Calculated properties

RhAsS (Pca21)
functional: r²SCAN
static dielectric constant: 19.6